Calculated properties

Formula & Symmetry & Case & Theory & Calculated energy gap between occupied and unoccupied states [eV] \\
\hline
In5GaAs4Sb2 & Pmm2, No. 25 & neutral vacant indium site (site 1 of 5), 24-atom simulation cell & GGA-PBEsol & 0.000 \\